Calculated properties

crystal; space group; case; functional; remark; result; observed
NiFeCaSi2; I-4m2, no. 119; (100) slab, 5.8 Å film; PBEsol; -; surface energy 1.86 J/m²; -
SrInP; P4/nmm; -; PET-OMat-S (machine-learned potential); -; volume 29.6 Å³ per atom; -
CsGdZnTe3; Cmcm; neutral Te vacancy (6-fold site), 36-atom cell; HSE06; -; "theoretical widest gap near the Fermi level 1.691 eV; theoretical gap between filled and empty levels 1.691 eV; net spin moment of the cell 42 μB; largest spin moment on one atom 7.064 μB"; undoped CsGdZnTe3 (orthorhombic, Cmcm): band gap 2.12 eV (approximate)
MoO3-II; P21/m, no. 11; point defect Si_O (site 3 of 3), 1 in 24; r2SCAN+rVV10; doubtful; "net spin moment of the cell 0.444 μB; largest spin moment on one atom 0.067 μB"; -
CuYBaSe3; P21/m, no. 11; -; HSE06; -; energy of formation -1.83 eV per atom; -
ordered SrHf0.5Ti0.5O3; C2/m, no. 12; point defect Zr_Ti, 1 in 4; HSE06; -; "lattice constant a 9.823 Å; lattice constant b 5.689 Å; lattice constant c 5.708 Å; mean distance from the doped site to its 6 nearest neighbours 2.060 Å; change in volume per atom 2.039 %"; -
ScCoGe; P-62m; (10-10) surface, 22.0 Å film; r2SCAN; -; surface energy 2.15 J/m²; -
ordered AlP0.6Sb0.4; Imm2, no. 44; -; AK13; -; "mean electronic relative permittivity 7.687; long-wavelength refractive index (mean over directions) 2.773"; -
La4SbSe3; Pmmm, no. 47; -; PBEsol; -; density of states within about 0.4 eV of the Fermi level 0.575 states/eV per atom; -
VMoSi; P-62m; (10-10) surface, 23.0 Å film; BEEF-vdW; doubtful: it includes the strain energy of another functional's geometry; surface energy 2.60 J/m²; -
SrPt2CuSi2; -; (10-10) film, about 11 Å thick (on the ordered crystal's own axes), with Ni for the outermost Pt; HSE06; doubtful; work function 4.34 eV; -
HfCuP2; P4/nmm, no. 129; (101) slab, 9.9 Å film; N12; -; density of states within about 0.2 eV of the Fermi level 0.435 states/eV per atom; -
ordered Cd0.25Zn0.75O; I-42m, no. 121; (100) slab, 7.0 Å film; HSE06; -; ionization potential 7.11 eV; -
GdOCl; P4/nmm, no. 129; (100) slab, 3.9 Å film; HSE06; -; theoretical band gap 6.10 eV; -
orthorhombic perovskite YLaO3; -; point defect H_O (4-fold site), 1 in 24; AM05; -; "net spin moment of the cell 1 μB; largest spin moment on one atom 0.252 μB"; -
Zn2NiRh; Fm-3m, no. 225; point defect V_Zn^{×}, 32-atom cell, from the pure elements; PBEsol; -; defect formation energy 2.72 eV; -
Ta2ScYN4O2; Cm, no. 8; -; PBEsol; -; energy of formation -2.00 eV per atom; -
AlCoVTi; F-43m, no. 216; (110) slab, 10.5 Å film; r2SCAN; -; "mean distance to the nearest neighbour 2.516 Å; distance between the film's outermost nuclei 8.761 Å; shortest distance between two atoms 2.405 Å"; -
ordered Hf0.5Zr0.5NiGe2; P4mm, no. 99; -; optB88-vdW; -; density of states within about 0.4 eV of the Fermi level 0.624 states/eV per atom; -
NbHg2F6; P-31m, no. 162; (10-10) slab, 4.3 Å film; PBEsol; -; surface energy 0.28 J/m²; -
Sr2IrNiO6; I4/m; (100) surface, 5.5 Å film; HSE06; -; net moment 0.30 μB per atom; -
trirutile TiLi2F6; -; -; evGW@r2SCAN; -; "theoretical widest gap near the Fermi level 11.41 eV; theoretical gap between filled and empty levels 11.41 eV"; -
CuAu-ordered AlCuSe2; -; point defect Zn_Cu, 1 in 8; MS-B86bl; doubtful: it includes the strain energy of another functional's geometry; substitution energy 1.52 eV; -
Cs2SiH6; Fm-3m, no. 225; (110) slab, 5.9 Å film; HSE06; -; theoretical smallest direct gap 3.256 eV; -